Computed values

Crystal; Space group; System; Method; Result
Ag3Cu3Pt; #63; +1% biaxial strain in (100), no Poisson relaxation; DFT (r2SCAN); "electronic DOS in a window of about ±0.4 eV centered on the Fermi energy 0.290 states/eV per atom; ΔE vs. the undeformed cell 2.505 meV per atom; average in-plane normal stress (+ tensile, − compressive) 2.912 GPa"
CoFe12Pt3; #123; -; TM; "electronic DOS in a window of about ±0.4 eV centered on the Fermi energy 0.700 states/eV per atom; spin polarisation near the Fermi level -44.43 %; largest on-site spin moment 2.857 μB"